Task: estimate the PBEsol on r2SCAN+rVV10 geometries result for an unsupported ultrathin film of rutile-phase TiO₂ (P42/mnm) consisting of 4 cation planes parallel to (101) (clean slab) (remark: not checked against measurements; these methods wrongly put other TiO2 phases below rutile).
Answer: formation energy from the bulk rutile polymorph (P42/mnm) 429.9 meV per cation